Computed values

an isolated He⁰–S⁰ atom pair (state: lowest found, energy reference: free atoms) was studied in scalar-relativistic CCSD(T) (remark: not checked against measurements), where its V(r = 0.6 Å) equals 63.74 eV, its V(r = 0.7 Å) equals 35.68 eV, its V(r = 0.8 Å) equals 20.22 eV, its V(r = 0.9 Å) equals 11.70 eV, its V(r = 1 Å) equals 7.039 eV and its V(r = 1.1 Å) equals 4.507 eV.
Within optB88-vdW//rev-vdW-DF2, CH3C(CH2)CH3 adsorbed on the Si-terminated (10-11) surface of hexagonal MoSi2 (remark: the same calculation in rev-vdW-DF2 missed its lab check on binding energies) is found to have an adsorption Gibbs free energy ΔG_ads(T, p) at T = 200 °C and p = 10 Pa, harmonic approximation of 0.07 eV, an adsorption Gibbs free energy ΔG_ads(T, p) at T = 300 °C and p = 10 Pa, harmonic approximation of 0.34 eV and an adsorption Gibbs free energy ΔG_ads(T, p) at T = 400 °C and p = 10 Pa, harmonic approximation of 0.62 eV.
Within harmonic transition-state theory on optB88-vdW//rev-vdW-DF2, the reaction TiF4* + AlH2* → AlH2F* + TiF3* on Al-terminated γ-TiAl(110) (remark: the same calculation in rev-vdW-DF2 missed its lab check on barriers) is found to have a log10(kf/s⁻¹) at 200 °C, per site at unit coverages of 6.2, a log10(kf/s⁻¹) at 300 °C, per site at unit coverages of 7.4 and a log10(kf/s⁻¹) at 400 °C, per site at unit coverages of 8.2.
The removal of one surface atom as SiF4(g) on rearranged bare (0001) surface of β-Si3N4 after fluorine replaces 1.3 nitrogen atoms per square nanometer in a ratio of 3 F to one N (1.50 nm² supercell) was studied in rev-vdW-DF2//r²SCAN+rVV10 (remark: not checked against measurements; a rebuilt layer, which a real surface needn't reach; an upper bound), where its minimum removal energy over the sites sampled, any ligands coming from the surface equals 9.31 eV.